DFT results

Q: What does PBEsol give for ZnCoSr2O2Se2 (space group P3m1, no. 156) (uniaxial [11-20] strain of -1%) (remark: not the ground state; doubtful: the k-mesh, or the interpolation on it, may be too coarse)?
A: The net magnetic moment μ is 0.4 μB per atom.

Q: What does rev-vdW-DF2 give for Al3Cu (space group P4/nmm, no. 129) (using the AgAl3 cell parameters)?
A: The N(E) within ~0.2 eV of E_F is 0.368 states/eV per atom.

Q: What does r2SCAN give for Sn2PbHgS3Se (space group Pm, no. 6)?
A: The lowest q = 0 optical phonon frequency ν_opt (minus sign if imaginary) is 38.04 cm-1.

Q: What does LAK give for molybdenum diarsenide (space group C2/m, no. 12) (C2 starting geometry) (remark: doubtful: it includes the strain energy of another functional's geometry)?
A: The ΔE relative to C2/m is -0.01 meV/atom.

Task: estimate the evGW0@r²SCAN result for ordered Zn0.4Hg0.6Te (space group I-4m2, no. 119).
Answer: computed energy gap 0.8 eV

Q: What does PET-OMat-S (machine-learned potential) give for ZnZrSc2 (space group P4/mmm, no. 123)?
A: The K_0 is 69 GPa.

Q: What does HSE06 give for Al3CuY2 (space group P3m1, no. 156)?
A: The N(E) within ~0.2 eV of E_F is 0.314 states/eV per atom.

Task: estimate the HSE06 result for PdV5 (space group Cmmm, no. 65) (uniaxial ε_[001] = -2.25%, ε_⊥ = 0).
Answer: N(E) within ~0.2 eV of E_F 0.579 states/eV per atom

Q: What does r2SCAN give for TlAgSiSe4 (space group I-4, no. 82) (remark: doubtful)?
A: The static ε_r is 14.

Task: estimate the r2SCAN result for GaAl2Sb3 (space group R3, no. 146).
Answer: computed energy gap 0.8 eV

Task: estimate the r²SCAN+D3(BJ) result for Pt3TeSSe4 (space group Cm, no. 8).
Answer: average nearest-neighbor distance around S (CN = 3) 2.420 Å and average nearest-neighbor distance around Te (CN = 3) 2.637 Å

Task: estimate the r2SCAN result for Ga7NP6 (space group I-4m2).
Answer: computed energy gap 1.2 eV

Task: estimate the r2SCAN result for Cu4Cs4Te3Se (space group Cm, no. 8).
Answer: ΔH_f -0.7 eV per atom

Task: estimate the HSE06 result for MgHg2ZnTe4 (space group R3m).
Answer: volumetric mass density 6.238 g cm⁻³, mean nearest-neighbour (NN) spacing 2.759 Å, unit-cell parameter a 4.553 Å, lattice parameter c 44.54 Å and mean distance between the tellurium site and the 4 closest atoms 2.788 Å

Task: estimate the HISS+SOC result for Pb7Ge9 (space group P3m1, no. 156).
Answer: computed energy gap 0.0 eV

Q: What does r2SCAN give for FeSi-type RuGe (+1.5% (111) biaxial strain)?
A: The average volume per atom is 15 Å^3/atom.

Task: estimate the PBEsol result for InZnBa (space group C2/m, no. 12) (remark: without LO-TO splitting).
Answer: highest Γ-point phonon frequency 138 cm-1

Q: What does BEEF-vdW give for IrCoLa2Ge2 (space group P-4m2, no. 115)?
A: The N(E) within ~0.4 eV of E_F is 0.726 states/eV per atom, the spin polarization near the Fermi level is 14.20 % and the maximum atom-resolved spin moment is 0.747 μB.

Task: estimate the MS2 result for CoTaSi (space group F-43m, no. 216).
Answer: average volume per atom 14 Å^3/atom

Q: What does GW (G0W0 from HSE06) give for AuYOS (space group Cmme, no. 67)?
A: The computed energy gap is 1.0 eV.

Q: What does r2SCAN give for Ga2Pd2Sc (space group P-3m1, no. 164)?
A: The phonon-limited in-plane resistivity ρ_ab at 300 K is 21.39 micro-ohm cm, the phonon resistivity ρ_ph parallel to c at T = 300 K is 8.044 micro-ohm cm, the electron-phonon coupling parameter is 0.324 and the electron mean free path λ (300 K) is 11.56 nm.

Q: What does PBEsol give for WRu2Ga (space group Fm-3m)?
A: The ΔH_f is -0.1 eV per atom.

Task: estimate the PBEsol result for SnAgSc (space group P-6m2, no. 187).
Answer: ab-plane ρ × λ 18.58 10⁻¹⁶ Ω m² and ρλ along the c-axis 10.93 10⁻¹⁶ Ω m²

Q: What does LDA give for TlRbO (space group R3m, no. 160)?
A: The lowest q = 0 optical phonon frequency ν_opt (minus sign if imaginary) is 69.20 cm-1.